DFT results

Sr2ZrTiO6 [P4/mmm] by GGA-PBEsol (remark: doubtful) -> electron effective mass m* 0.66 m_e
Li4NCl [R-3m], -1% biaxial strain in the (0001) plane by GGA-PBE -> electron effective mass m* 0.40 m_e
ZrTi3N4Cl4 [#35] by PBE+D3(BJ) (remark: doubtful) -> electron effective mass m* 0.43 m_e
ScAlN2 [C2/m], +3% shear strain between [010] and [100] by GGA-PBEsol -> electron effective mass m* 0.34 m_e
Zn3CdSn2O8 [#6], -1.2% uniaxial strain along [001] by AM05 -> electron effective mass m* 0.16 m_e
AlBN2 [P3m1] by GGA-PBEsol -> electron effective mass m* 0.49 m_e
Na2TaNbO6 [C2] by GGA-PBE (remark: doubtful) -> electron effective mass m* 2.48 m_e
anhydrite (CaSO4), -0.8% biaxial strain in the (001) plane by AM05 -> electron effective mass m* 0.53 m_e
rock-salt MgS by RPBE -> electron effective mass m* 0.35 m_e
ZrSn3S6Se2 [Cm] by GGA-PBEsol (remark: doubtful: the gap is so narrow that the bands may be inverted) -> electron effective mass m* 0.39 m_e
CaZrO3 [#140] by GGA-PBE -> electron effective mass m* 0.86 m_e
beta-tridymite SiO2 [P63/mmc] by PBE+D3(BJ) -> electron effective mass m* 0.60 m_e [lab value: SiO2 (amorphous): electron mass 0.5 m_e (film, tunnelling effective mass, thermally grown thin oxide, Fowler-Nordheim tunnelling)]
BaSrHf2O6 [#123], +1% uniaxial strain along [010] by r²SCAN -> electron effective mass m* 0.49 m_e
Hf4CoIr3Sb4 [#215], +3% uniaxial strain along [111] by r²SCAN -> electron effective mass m* 1.74 m_e
CdMnSSe [#8] by r²SCAN -> electron effective mass m* 0.24 m_e
SiF4, two-dimensional structure by GGA-PBE -> electron effective mass m* 0.63 m_e